Computed values

We ran HSE06 on AmRbO2F2 [R-3m] (biaxially strained by +2.25% in the (11-20) plane) and found that its magnetic moment is 0.7 μB/atom.
We ran PBEsol on AuPt6Cr [P4/mmm] (AFM stacking of FM (110) layers) and found that its magnetic moment is 0.0 μB/atom.
When TiCsS2 [R3m] is calculated with rVV10, the magnetic moment is 0.2 μB/atom.
We ran SCAN on Cr2VTiN4 [Pmm2] (pressure: 4.5 GPa) and found that its magnetic moment is 0.9 μB/atom.